Simulation summary

Compound & Space group & Theory & Result \\
\hline
LaNi8P2 & C2/m & DFT-r2SCAN & field gradient Vzz (La) -5.59 ×10²¹ V/m²; field gradient's asymmetry (La) 0.40; quadrupole coupling size (La) 27.8 MHz; highest NQR line (La) 5.87 MHz; field gradient Vzz (P) -1.80 ×10²¹ V/m²; field gradient's asymmetry (P) 0.22 \\
KAgTiSe3 & P2_1/m & r²SCAN+rVV10 & formation energy -1.08 eV/atom \\